crystal	method	remark	log₁₀ of the second-order rate constant (cm³ molecule⁻¹ s⁻¹) in the infinite-pressure limit at 100 °C	log₁₀ of the second-order rate constant (cm³ molecule⁻¹ s⁻¹) in the infinite-pressure limit at 200 °C	log₁₀ of the second-order rate constant (cm³ molecule⁻¹ s⁻¹) in the infinite-pressure limit at 300 °C	log₁₀ of the second-order rate constant (cm³ molecule⁻¹ s⁻¹) in the infinite-pressure limit at 400 °C
Rh(OH)2F4 + H2O → Rh(OH)3F3 + HF (gas-phase protonolysis)	transition-state theory with Eckart tunneling on CCSD(T)//ωB97X-D3(BJ)	the same calculation in ωB97M-V missed its lab check on rates; a large T1 diagnostic; its basis overbinds saddles with such heavy atoms, so the barrier is probably too low	-22.9	-20.9	-19.5	-18.5